AM05 predicts that tin at the calcium position (Sn_Ca) in dicalcium cuprate (space group Immm, orthorhombic) (substitution level 1/10) (remark: doubtful: it includes the strain energy of another functional's geometry) has a substitution energy of 4.49 eV. EV93 gives strontium at the rubidium position (Sr_Rb) in Ca2KRbSb2 (space group P4mm, tetragonal) (substitution level 1/4) a net spin moment of the cell of 0.999 μB and a largest spin moment on one atom of 0.038 μB. r²SCAN gives AlBCu2Se4 (100) (space group I-4, tetragonal) (t_film = 5.4 Å) (remark: doubtful: the cells may differ in a second way, such as a distortion that only some of them made, so their differences needn't come from the stated change) a theoretical smallest direct gap of 1.191 eV. OFR2 gives W substituting for Si (site 4 of 5) in 15R-SiC (space group R3m) (1 in 35) a net spin moment of the cell of 2 μB and a largest spin moment on one atom of 1.248 μB. r2SCAN+SOC gives the (010) surface of Ba4Bi2S (space group C2/m) (9.6 Å film) a theoretical smallest direct gap of 0.237 eV. optPBE-vdW predicts that IrPt (001) (space group I41/amd, tetragonal) (t_film = 15.5 Å) has a theoretical band gap of 0.00 eV. BEEF-vdW gives niobium at the titanium position (Nb_Ti) in PdTi3 (space group Pm-3n, cubic) (substitution level 1/24) (remark: doubtful: it includes the strain energy of another functional's geometry) a substitution energy of 0.10 eV. rMS-RPBEl gives CrIr (100) (space group Pmma, orthorhombic) (t_film = 12.5 Å) (remark: doubtful: it includes the strain energy of another functional's geometry) a surface energy of 2.67 J/m².